[DFT-r2SCAN] Ru diffusion along the Σ11 (113)[1-10] symmetric tilt grain boundary in fcc Cu (remark: this method missed its lab check): relative stability of substitutional Ru (energy above the lowest-energy Ru state there) = 0.00 eV, energy difference between the substitutional Ru–vacancy pair on Cu sites and the most stable state of Ru there = 0.95 eV